DFT results

Within r²SCAN, CoAgSb6 (R-3) is found to have a volume of 24.7 Å³/atom.
Within r2SCAN+rVV10, CrSiO3 (Pmma) (up-up-down spin configuration) is found to have a largest spin moment on one atom of 3.672 μB and an energy relative to the parallel start of -55.39 meV per Cr atom.